At the DFT-PBEsol level, the band of the antisymmetric C-H stretch of CH3 bonded to Sn (6 modes per cell) at the reacting site before the step O-SnMe3* + H2O → O-SnMe2(OH)* + CH4 (earlier: SnMe4 binds at O-H and loses Me as CH4) on amorphous InGaZnO4 with 6.9 OH per nm² (1.2 nm² cell) (remark: such values missed their lab check in r2SCAN+rVV10; one small patch, and a learned potential made the glass) shows a harmonic band position averaged over modes with intensities as weights of 3059 cm-1.

At the r2SCAN+rVV10 level, the band of the bend of OH bonded to Si (mixed with the motion of the slab's own bonds; Si-O stretch of OH bonded to Si; the lower in wavenumber of 2 such; 2 modes per cell) at the reacting site after the step O-HfCl3* + HCOOH → O-HfCl2(O2CH)* + HCl (earlier: HfCl4 binds at O-H and loses Cl as HCl) on α-cristobalite SiO₂(101) slab bearing 4.9 single silanols (≡Si-OH) per square nanometer of surface (in-plane cell area of 1.6 nm²) (remark: such values missed their lab check in r2SCAN+rVV10; the product may have lower forms; less sure, as it couples to atoms that were held) shows a harmonic band position averaged over modes with intensities as weights of 868 cm-1.

According to DFT (r2SCAN), O-site N neighboring Hf-site Sr in ferroelectric orthorhombic HfO₂ (charge +1, at a 3-fold site of O, C1 symmetry, local vibrational mode: the only one) (remark: its lab check passed, but had no case like this; the structure may be metastable in r2SCAN) has a harmonic vibrational wavenumber of 937 cm-1 and a localised-mode wavenumber in the harmonic approximation for ¹⁵N rather than ¹⁴N on the defect's N site of 916 cm-1.

At the DFT-PBEsol level, the band of the symmetric Si-H stretch of SiH3 bonded to Ge (one mode per cell) at the reacting site after the step Si2H6(g) → SiH3* + SiH3* (at two bonded surface atoms (bare Si and bare Ge)) on otherwise hydrogen-covered silicon (110) face (in-plane cell area of 1.3 nm²) (remark: the product may have lower forms) shows an ω_harm of 2124 cm-1.

According to hybrid DFT (HSE06), S-site F neighboring S-site O in 2H-MoS₂ (2H polytype, at the measured lattice, charge +1, C3v symmetry, local vibrational mode: the 3rd highest of 3, mostly of atoms other than the defect's O and F, in a phonon gap) (remark: its lab check passed, but had no case like this) has a harmonic vibrational wavenumber of 262 cm-1.

At the r2SCAN+rVV10 level, a loss peak (mostly the antisymmetric deformation of CH3 bonded to Si) in the infrared difference spectrum (after less before, reacting groups only, field normal to the surface, 20 cm-1 line width) of the step O-SiMe3* + ZnEt2 → O-ZnEt* + SiMe3Et (earlier: SiMe3(NMe2) binds at O-H and loses NMe2 as HNMe2) on hydroxylated α-Al₂O₃(0001) (15.3 bridging OH/nm²) (in-plane cell area of 1.4 nm²) (remark: such values missed their lab check in r2SCAN+rVV10; the product may have lower forms) shows an ω_harm of 1490 cm-1.

At the DFT (r2SCAN) level, Al on La's site in hexagonal La2O3 (space group P-3m1) (charge -1, Cs but nearly C3v symmetry, local vibrational mode: the 2nd highest of 4) (remark: its lab check passed, but had no case like this) shows a harmonic vibrational wavenumber of 683 cm-1.

According to HSE06 at r2SCAN's lattice, O-site C neighboring O-site N in ordered Hf₀.₅Zr₀.₅O₂ (space group Pc, monoclinic) (polar orthorhombic phase, Hf and Zr in alternate (001) planes, charge +3, at a 4-fold site of O and a 3-fold site of O, C1 symmetry, local vibrational mode: the highest of 3, shared by the defect's C and N) (remark: its lab check passed, but had no case like this; the structure may be metastable in r2SCAN) has a harmonic vibrational wavenumber of 1457 cm-1.

According to DFT-PBEsol, the band of the scissor of NH2 bonded to Mo and N (one mode per cell) at the reacting site after the step N2H4 → NHNH2* + H* (N2H4 dissociates at a bond to H) on O-covered Mo(110) (2×1, 0.5 ML, threefold hollows) (in-plane cell area of 1.1 nm²) (remark: such values missed their lab check in r2SCAN+rVV10; the product may have lower forms) has an ω_harm of 1536 cm-1.

At the HSE06 at r2SCAN's lattice level, As on the Ga site neighboring Ga-site Si in cubic GaAs (charge +1, Cs symmetry, local vibrational mode: the 2nd highest of 3) (remark: the cell may be too small) shows a harmonic mode frequency ω (64-site supercell, Brillouin zone sampled at one point) of 392 cm-1.

According to DFT-PBEsol, the band of the symmetric N-H stretch of hydrogen-bonded NH2 bonded to Si (one mode per cell) at the reacting site after the step Ru(dmbd)(CO)3 → Ru(dmbd)(CO)2* + CO (dmbd = 2,3-dimethylbutadiene) on β-Si₃N₄(0001) (NH₂: 6.0 nm⁻², NH: 6.0 nm⁻²) (in-plane cell area of 1.5 nm²) (remark: such values missed their lab check in r2SCAN+rVV10; the product may have lower forms) has an ω_harm of 3386 cm-1.

According to r2SCAN+rVV10, a gain peak (mostly the C-O stretch of CO bonded to W; the higher in wavenumber of 2 such) in the infrared difference spectrum (after less before, reacting groups only, field normal to the surface, 20 cm-1 line width) of the step W(CO)5* → W(CO)4* + CO* (earlier: W(CO)6 dissociates at its bond to CO) on clean Ru(0001) surface (in-plane cell area of 1.0 nm²) (remark: such values missed their lab check in r2SCAN+rVV10; the product may have lower forms) has an ω_harm of 2094 cm-1.

At the DFT-PBEsol level, the band of the symmetric Si-C stretch of CH3 bonded to Si (mixed with the Al-N stretch of NH bonded to Al and Si; Si-N stretch of NH bonded to Al and Si; the lower in wavenumber of 2 such; one mode per cell) at the reacting site after the step N-H* + SiMe3(NMe2) → N-SiMe3* + HNMe2 on AlN(10-10), with one NH2 on each top Al and one H on each top N (0.9 nm² cell) (remark: the product may have lower forms; less sure, as it couples to atoms that were held) shows an ω_harm of 535 cm-1.